First-principles data

CCSD(T)//ωB97X-D3(BJ) predicts that the gas-phase DEA reaction TeO(OH)₂ + e⁻ → Te(OH)₂ + O⁻ (remark: not checked against measurements) has a thermochemical threshold at 0 K of 2.83 eV. r2SCAN + dilute-defect thermodynamics predicts that Al8Mo3 [C2/m] (0.2 at.% excess Mo, cell with β = 101°) (remark: this method missed its lab check on diffusion in compounds; a lower path may exist; uses lower magnetic states in which it wasn't relaxed) has an effective diffusion activation energy along [100] at 300 °C, Mo vacancy mechanism, sum of formation and migration energies of 7.79 eV, a total effective activation energy Q_a for diffusion parallel to the a axis by the Al antisite/vacancy defect pair at 300 °C, sum of formation and migration terms of 12.61 eV and a Q_2V,eff (∥ a, 300 °C), E_f,2V + E_m,2V of 7.77 eV. LDA gives rutile TiO₂ with 2 Ti replaced by Ga and 1 oxygen vacancy in a supercell of 8 formula units ((101) layer lattice-matched by strain to IrO₂, lowest in energy of the arrangements tried, space group P1, parent rutile cell axes, single domain under constant strain at 0 K) (remark: the same calculation in r2SCAN+rVV10 missed its lab check; for one orientation of the dopants; undoped rutile TiO2 comes out much too soft) a smallest principal static dielectric constant ε_s,min of 49.3, a middle principal value of the diagonalised static permittivity tensor of 72.7 and an ε_static (largest eigenvalue) of 120. r2SCAN predicts that a free-standing 0.73 nm diameter [110] nanowire of Au [Fm-3m] (7 atoms per repeat) has a mean bond-length relaxation (d_relaxed − d_ideal)/d_ideal from the ideal cut of -1.9 % and a greatest width of the nanowire between atomic centres of 5.7 angstrom. HSE06 predicts that substitutional carbon on the oxygen site in monoclinic hafnium oxide (lowest-energy structure taken separately for each charge) (remark: not checked against measurements) has a relaxation volume in charge state +3 with the Fermi level at the valence band maximum of -0.1 Å3 and a ΔV_rel (q = +3, E_F = E_C) of 0.1 Å3. r2SCAN gives an In atom (bonded to 4 O and 1 H; to 5 O without the defect; 2.22 Å from the defect) at an O vacancy holding two H (charge 0; as two H on metals; the missing O was bonded to 4 In; nearest metals In at 2.1 Å, In at 2.2 Å, In at 2.7 Å, In at 3.0 Å and In at 3.5 Å) in a-InZnO (In:Zn = 2:1) (remark: such values missed their lab check, which had only other elements; a learned potential made the glass; the structure isn't a minimum in HSE06) a ¹¹⁵In nuclear quadrupole coupling constant (C_Q) of 186 MHz and an asymmetry parameter of the nuclear quadrupole interaction of 0.58. optB88-vdW//r2SCAN+rVV10 predicts that HfCl4 adsorbed on a full inhibitor layer of thiophene (bound by thiophene → C4H4S*; 2.7 per nm²) on bare W(110) (1.48 nm² cell) (remark: not checked against measurements) has an adsorption energy of the intact molecule, negative when bound of -0.85 eV. RPBE ΔSCF on r2SCAN+rVV10 geometries predicts that an N atom (bonded to 2 H, and to 2 Cu of the surface) of intact adsorbed NH2 on clean Cu(111) surface (θ = 1.14 nm⁻²) has an E_B(N 1s) (E_F = 0, calibrated to one experimental line) of 397.58 eV. transition-state theory on optB88-vdW//r2SCAN+rVV10 gives GeH4 adsorbed on Ge(100) (2×1) reconstructed surface with every dimer atom capped by one H (A = 1.28 nm² per cell) (remark: not checked against measurements) a 150 °C rate constant for desorption as the intact molecule, as log10(k/s⁻¹) of 12.1, a 250 °C rate constant for desorption as the intact molecule, as log10(k/s⁻¹) of 12.5, a 350 °C rate constant for desorption as the intact molecule, as log10(k/s⁻¹) of 12.7 and a 450 °C rate constant for desorption as the intact molecule, as log10(k/s⁻¹) of 12.9. r2SCAN predicts that Cr_Al at the (112) APB in ruthenium aluminide [Pm-3m, No. 221] (displacement vector 1/2[11-1], after lateral displacement from the ideal structure) (remark: this method probably overstates the magnetism) has a Bader charge of Cr at the site nearest the fault plane of 0.59 e, a distance between chromium and its closest atom, for Cr on the site nearest the fault plane of 2.506 angstrom, a Bader charge of Cr far from the fault of 0.92 e, a Cr nearest-neighbour distance far from the fault plane of 2.577 angstrom and a defect relaxation volume away from the fault, in the bulk-like region of -0.1 Å3. PBEsol gives Ni on Ti's site next to a vacancy of Ti in C54 TiSi2 [Fddd] (in the lowest form on its migration path) (remark: not checked against measurements) a lowest eigenvalue of the elastic dipole tensor (positive for lattice expansion) of -13.4 eV, an intermediate eigenvalue of the elastic dipole tensor (positive for lattice expansion) of -8.8 eV and a largest principal value of the elastic dipole tensor (positive for lattice expansion) of -4.8 eV. r2SCAN+rVV10 + SOC predicts that In_S in free-standing monolayer 2H-MoS₂ (remark: such values missed their lab check) has a transition level ε(+/0) measured from the VBM of 0.48 eV, a transition level ε(+/0) measured down from the CBM of 1.25 eV, a charge-state transition energy E(+1/0) on the absolute vacuum scale of -5.65 eV, a transition level ε(0/−) measured from the VBM of 1.48 eV, a transition level ε(0/−) measured down from the CBM of 0.25 eV and a charge-state transition energy E(0/-1) on the absolute vacuum scale of -4.65 eV.